Calculated properties

With r2SCAN + spin-orbit coupling, we obtain for electrons in cubic Li10B14O25Cl2 (F23, cubic) a Seebeck coefficient at 900 K (doping 1e+18 per cm³) of -666 μV/K, a Seebeck coefficient at 900 K (doping 1e+19 per cm³) of -467 μV/K, a Seebeck coefficient at 900 K (doping 1e+20 per cm³) of -269 μV/K and a Seebeck coefficient at 900 K (doping 1e+21 per cm³) of -62 μV/K.